Calculated properties

Formula & Symmetry & Case & Functional & Formation energy per atom [eV/atom] & experiment \\
\hline
Ag2TaSbO6 & R-3, rhombohedral & - & r2SCAN+rVV10 & -1.72 & - \\
Ca2BeSi2O7 & P-421m & - & r2SCAN meta-GGA & -3.24 & - \\
trirutile lithium hexafluorogermanate & - & - & r2SCAN meta-GGA & -2.97 & - \\
neodymium copper oxide (NdCuO2) & P6_3/mmc, hexagonal & - & r2SCAN meta-GGA & -2.45 & - \\
monoclinic GaAlO3 & C2/m & - & r2SCAN+rVV10 & -2.73 & - \\
niobium iron phosphide (Nb4FeP) & P4/mcc, tetragonal & - & r2SCAN meta-GGA & -0.36 & - \\
intermetallic CoBe3Al2 & R-3m, rhombohedral & - & r2SCAN meta-GGA & -0.29 & - \\
Os6B6H & P31m & no spin & r2SCAN meta-GGA & -0.14 & - \\
ScCo4B4 & I41/acd & - & r2SCAN meta-GGA & -0.43 & - \\
K2SiSe3 & C2/m, monoclinic & - & r2SCAN meta-GGA & -1.14 & - \\
uranium aluminum silicide (UAl2Si2) & P-3m1, trigonal & - & r2SCAN meta-GGA & -0.23 & - \\
terbium scandium zirconium phosphide (TbSc2ZrP4) & I4/mmm, tetragonal & - & r2SCAN meta-GGA & -1.68 & - \\
Cs2PbBr4 & I4/mmm & - & r2SCAN meta-GGA & -1.64 & - \\
La2NiRu & Pm-3m & - & r2SCAN meta-GGA & -0.16 & - \\
sodium orthoantimonate (Na3SbO4) & P2/c, monoclinic & - & r2SCAN meta-GGA & -1.83 & Na3SbO4 (phase not stated): formation enthalpy -352 kcal/mol (298 K) \\
palladium thallium arsenide (Pd5TlAs) & P4/mmm, tetragonal & - & r2SCAN+rVV10 & -0.39 & - \\
TlMgIO6 & P312, trigonal & - & r2SCAN meta-GGA & -1.07 & - \\
LaNiSb2 & P4/nmm & - & r2SCAN meta-GGA & -0.85 & - \\
ordered Ga0.5Al0.5 & P3m1, trigonal & - & r2SCAN meta-GGA & 0.10 & - \\
Cs2Ba8Pt3Au7 & Amm2 & - & DFT (PBE) & -0.67 & - \\
ordered BaZr0.5Ti0.5O3 & Fm-3m, cubic & - & r2SCAN meta-GGA & -3.51 & - \\
Gd5Ni3 & I4/mcm & - & r2SCAN meta-GGA & -0.19 & - \\
tetragonal potassium azide & - & - & r2SCAN+rVV10 & -0.25 & formation enthalpy -0.33 kcal/mol \\
cobalt dioxide (CoO2) & P-3m1, trigonal & - & DFT (PBE) & -0.87 & - \\
lutetium ruthenium germanide (LuRu2Ge2) & I4/mmm, tetragonal & - & r2SCAN+rVV10 & -0.64 & - \\
intermetallic Sc3RuPt2Sn3 & P-62m, hexagonal & - & r2SCAN meta-GGA & -0.96 & - \\
Y2RuGa & P4/mmm & - & r2SCAN+rVV10 & -0.53 & - \\
Th3P4-type Pa3As4 & - & - & DFT (PBE) & -1.05 & - \\
Li3Ir4Ga8 & Pm-3m & - & r2SCAN meta-GGA & -0.52 & - \\
CdInIO6 & P321 & - & HSE06+D3 & -0.94 & - \\
magnesium cobalt nickel silicide (Mg2CoNi2Si) & C2/m, monoclinic & - & r2SCAN meta-GGA & -0.35 & - \\
nickel disulfide (NiS2) & Pbca, orthorhombic & NM calculation & r2SCAN+rVV10 & -0.36 & NiS2 (Pa-3): formation enthalpy -131.4 kJ/mol (298 K) \\